| Compound | Case | Theory | Remark | Activation barrier from the adsorbed reactant [eV] | Energy of the transition state relative to the gas-phase reactant [eV] | Energy of the transition state less that on the clean surface, both relative to the gas [eV] |
|---|---|---|---|---|---|---|
| the reaction Rh(CH2CHCH2)(CO)2* → Rh(CH2CHCH2)(CO)* + CO* on Rh(111) precovered with 6.0 NH per nm² | 1.01 nm² cell | r2SCAN+rVV10//rev-vdW-DF2 | the same calculation in rev-vdW-DF2 missed its lab check on clean surfaces' barriers; the layer rearranges into a higher form than its reference, and a lower one may exist; the slab's lower magnetic state isn't used | 0.10 | -2.76 | 0.78 |